First-principles data

O4SiSn (Cmmm, no. 65); PBEsol; Hill shear modulus: 128.6 GPa; E_Hill: 327.5 GPa